{"formula": "CaEuPBr", "sg": "P2/m", "xc": "hybrid DFT (HSE06)", "theoretical bandgap energy [eV]": 0.60}
{"formula": "YGeS", "sg": "I4/mmm", "case": "(100) surface, 5.6 Å film", "xc": "rev-vdW-DF2", "remark": "doubtful", "N(E) within ~0.2 eV of E_F [states/eV per atom]": 0.426}